DFT results

When the (10-10) facet of sodium hexafluorohafnate (#164) is calculated with DFT (r2SCAN) (remark: perhaps lowered by a distortion), the surface energy σ is 0.1 J/m².
When the (100) facet of Al2MgSiP4 (#26) is calculated with r²SCAN+rVV10, the surface energy σ is 1.0 J/m².